According to r²SCAN+rVV10, a 6-atom Pd cluster on monolayer 1T-PtSe2 (remark: this method missed its lab check; reactions weren't searched for, so a lower one may exist) has an energy difference E(surface bonds broken) − E(lowest intact form) of -2.65 eV.

At the r²SCAN+rVV10 level, a 5-atom Sn cluster on Si(100)-(2×1), with one H on each dimer atom (remark: this method missed its lab check; reactions weren't searched for, so a lower one may exist) shows an energy difference E(surface bonds broken) − E(lowest intact form) of -0.56 eV.

According to r²SCAN+rVV10, an adsorbed Re5 cluster on an α-cristobalite SiO2(101) slab with areal densities of 2.4 nm⁻² for OSi(CH3)3 and 2.4 nm⁻² for OH (remark: this method missed its lab check; reactions weren't searched for, so a lower one may exist) has an energy difference E(surface bonds broken) − E(lowest intact form) of -3.49 eV.